First-principles data

hybrid DFT (HSE06) gives rock-salt strontium oxide [Fm3̄m] a computed E_g^dir of 4.89 eV. As measured, it has a smallest direct gap of 5.79 eV (NaCl type, single crystal, 2 K, direct gap at X point).

r2SCAN+rVV10 predicts that ZrCu₂Rb₂S₄ [P4₂/mcm] has a computed E_g^dir of 2.44 eV.

hybrid DFT (HSE06) gives SnGa₂Te₄ [I4̄] a computed E_g^dir of 1.14 eV.

hybrid DFT (HSE06) predicts that GaZn₂O₂N [P6₃mc] has a computed E_g^dir of 2.48 eV and a computed fundamental gap including spin–orbit effects of 2.47 eV.

hybrid DFT (HSE06) predicts that Sn₂Ga₁₀O₁₉ [Cmc2₁] has a computed E_g^dir of 2.86 eV, a computed fundamental gap including spin–orbit effects of 2.86 eV, a crystallographic density D_x of 5.14 g/cm3 and a decomposition energy (negative if stable) of 81 meV per atom.

hybrid DFT (HSE06) gives BiBa₃N [P6₃/mmc] a computed E_g^dir of 1.45 eV and a computed fundamental gap including spin–orbit effects of 1.02 eV.

hybrid DFT (HSE06) predicts that Ga₂Mn₃O₈ [C2/m] has a computed E_g^dir of 3.07 eV.

HSE06+D3 predicts that chalcopyrite SnBeAs₂ [I4̄2d] has a computed E_g^dir of 1.42 eV, a computed fundamental gap including spin–orbit effects of 1.14 eV, a crystallographic density D_x of 5.45 g/cm3 and a decomposition energy (negative if stable) of -72 meV per atom.